DFT results

Calculations on heavily tantalum-doped β-Ga2O3 (C2/m) with dopants occupying 4.17% of the gallium sites (1.6×10²¹ atoms/cm³) (periodic neutral impurity centers, 6 O in the first coordination shell, pristine r2SCAN lattice vectors, non-SOC calculation) with HSE06 on r2SCAN geometries (remark: not checked against measurements) yield a Ta contribution to the conduction band minimum of 4.3 % and an Ec(minority spin) − Ec(majority spin) of -0.028 eV.
With transition-state theory on optB88-vdW//r2SCAN+rVV10, we obtain for MoCl5 adsorbed on a full inhibitor layer of (dimethylamino)trimethylsilane (bound by SiMe3(NMe2) + H* → SiC3H9* + C2H7N; 2.8 per nm²), less one molecule per cell, on Cu2O(100) with 5.6 bridging OH per nm² (a model of copper's native oxide) (1.43 nm² cell) (remark: not checked against measurements; with estimated vibrations) an Arrhenius activation energy of molecular desorption at 400 °C of 1.81 eV, a log10 of the rate constant for non-dissociative desorption in s⁻¹ at 250 °C of -0.8, a log10 of the rate constant for non-dissociative desorption in s⁻¹ at 400 °C of 3.1 and a log10 of the rate constant for non-dissociative desorption in s⁻¹ at 550 °C of 5.5.
With ωB97X-D3(BJ), we obtain for the gas-phase reaction Mo(cyclo[CH2CHCHCHCHCHCH])(CO)2 + SiH3NHSiH3 → MoH(cyclo[CH2CHCHCHCHCHCH])(N(SiH3)2)(CO)2 (second reactant: a molecular model of an imide bridge; surface modeled: silicon nitride) a molar activation entropy from infinitely separated reactants along the singlet reaction path at 1 bar and 298 K of -204.0 J/(mol K) and a ZPVE term in the enthalpy barrier for the singlet channel with respect to infinitely separated reactants of -4.9 kJ mol⁻¹.
With optB88-vdW//rev-vdW-DF2, we obtain for the reaction cyclo[C(CH2CH3)CH2CH2CHCH]* → EtCpH* + H* on Ru(10-11) (EtCpH: 1-ethylcyclopentadiene) (remark: not checked against measurements) a ΔrE for separately adsorbed species of -0.49 eV.
Calculations on a Zn atom (bonded to 3 O; to 4 O without the defect; 2.62 Å from the defect) at an O vacancy holding one H (charge +1; as H on metal; the missing O was bonded to 2 In and 2 Zn; nearest metals In at 2.0 Å, Zn at 2.2 Å, In at 2.3 Å, Zn at 2.6 Å and In at 3.4 Å) in amorphous In-Ga-Zn oxide (In:Ga:Zn = 4:2:3) with r2SCAN (remark: not checked against measurements; a learned potential made the glass; without the cell's charged background, about 0.2 eV higher per unit of positive charge; with the core hole its sign may differ) yield an initial-state ΔBE(Zn 1s) vs. the Zn mean in the defect-free film of 0.71 eV and an initial-state zinc 1s core-electron binding energy minus that of the same atom without the defect of 0.40 eV.
With r2SCAN, we obtain for an O atom (bonded to 1 In and 2 Zn; 3.18 Å from the defect) at interstitial H (charge -1; as H on metal; nearest metals Zn at 1.7 Å, Ga at 1.8 Å, Ga at 3.0 Å, Zn at 3.3 Å and Ga at 3.3 Å) in melt-quenched amorphous InGaZnO4 (quench rate 3 K/ps) (remark: such values missed their lab check; a learned potential made the glass; usually not the lowest form at this charge; includes a lasting rearrangement of the glass) a ¹⁷O quadrupole coupling C_Q (eQV_zz/h) of 3.88 MHz and an EFG asymmetry parameter η of 0.07.
Calculations on gaseous Hf(OiPr)⁺ (singlet, cation of: isopropoxohafnium) with ωB97X-D3(BJ) yield a Hf Hirshfeld charge of 0.93 e and a Hirshfeld (stockholder) charge of the isopropoxy moiety of 0.07 e.
With RPBE//rev-vdW-DF2, we obtain for the reaction Ir(acac)3* → Ir(CH3C(O)CC(CH3)O)(acac)2* + H* on Ir(111) precovered with 3.7 NH per nm² (1.61 nm² cell, acac: acetylacetonate) (remark: the layer rearranges into a higher form than its reference, and a lower one may exist; the search may have missed a lower arrangement of the layer; it binds differently on the clean surface) a ΔEa,app (covered − clean), with gas-phase reference states of 1.34 eV.
With r2SCAN+rVV10, we obtain for Mo-site Re in free-standing 2H-MoSe2 single layer (remark: a lower bound, as the guest's own compounds aren't counted; not checked against measurements) an E_form (neutral, Mo-rich, hcp Re reservoir) of 1.87 eV and an E_form (neutral, Se-rich, hcp Re reservoir) of -0.17 eV.
Calculations on gas-phase fragmentation of the Hf(O)H2⁻ anion to O⁻ and neutral HfH2 with ωB97M-V//ωB97X-D3(BJ) (remark: not checked against measurements; spin-contaminated) yield a ΔE_diss(0 K) of 7.67 eV.
Calculations on CHCHCHCHCH adsorbed on Si-terminated TaSi2(10-12) with optB88-vdW//rev-vdW-DF2 (remark: the same calculation in rev-vdW-DF2 missed its lab check) yield an E_f (vs. CH4(g), H2(g)) of 4.97 eV.
Calculations on the ligand substitution [Y(H2O)8]³⁺ + HO2⁻ → [Y(HO2)(H2O)6]²⁺ + 2 H2O in water (ligand, in any protonation state: peroxide) with r2SCAN-D4/SMD//B3LYP-D4 with no outer waters (remark: the same calculation in ωB97M-V/SMD missed its lab check; the method's mean absolute error on like measurements is 8.8 log units) yield a log₁₀ K_bind (25 °C) of 15.3.
Calculations on polar orthorhombic (Pca21) HfO2 with Lu on 3.12% of the cation sites and Nb on 3.12% of the cation sites (stress-free, one quasi-random Hf30LuNbO64 cell, uniform polarization reversal with oxygen crossing the cation planes, through Pbcm) with r2SCAN+rVV10 yield a cell volume per cation at the saddle point of 32.34 Å³ and a calculated band gap Eg (at the transition state) of 3.7 eV.
Calculations on the gas-phase reaction RuCpEt(CO)2 + SiH4 → RuCpH(CO)2 + SiH3Et with transition-state theory on PBE0-D3(BJ)//ωB97M-V (remark: not checked against measurements; oxidative addition wasn't searched) yield a log10 of the pseudo-first-order rate coefficient (s⁻¹) at 200 °C under 100 Pa of the co-reactant of -30.0, a log10 of the pseudo-first-order rate coefficient (s⁻¹) at 300 °C under 100 Pa of the co-reactant of -24.3 and a log10 of the pseudo-first-order rate coefficient (s⁻¹) at 400 °C under 100 Pa of the co-reactant of -20.3.
With LAK on r2SCAN geometries, we obtain for an O atom (bonded to 4 In; 3.50 Å from the defect) at interstitial H (charge +1; as a hydroxyl; nearest metals In at 2.5 Å, Ga at 2.6 Å, In at 2.7 Å, In at 2.7 Å and In at 2.8 Å) in a-In–Ga–Zn–O with cation ratio In:Ga:Zn = 3:1:1 (remark: such values missed their lab check; a learned potential made the glass) a ¹⁷O quadrupole coupling C_Q (eQV_zz/h) of 2.29 MHz.
Calculations on an O atom (bonded to 3 Hf at 2.13 to 2.18 Å and 1 La at 3.04 Å; bonded to the added La; 4.8 Å into the amorphous HfO2 from the electrode's outer plane) at La on Hf's site (2.9 Å into the amorphous HfO2 from the electrode's outer plane) in a stack of amorphous HfO2 between TiN(001) electrodes with 5.2 more O per nm² with LAK ΔSCF on r2SCAN geometries (remark: atoms' shifts narrowly missed their lab check; one small model of the interface; the stack has a lower, rebuilt form; includes a wider rearrangement of the stack; atoms move off their sites; the shift's zero is unsure by a few tenths of an eV) yield an O 1s core-level shift (CLS) referenced to the average binding energy 3 to 5.5 Å from the metal in amorphous HfO2 with the defect absent of 0.22 eV.